Computed values

Ag at the Σ7 (0001) twist grain boundary in hcp Ru, 0.75 solute atoms per nm²
functional: RPBE
remark: the same calculation in r2SCAN missed its lab check
solute segregation energy from its most stable site in bulk Ru to the most favourable segregation site (negative for exothermic segregation): -0.71 eV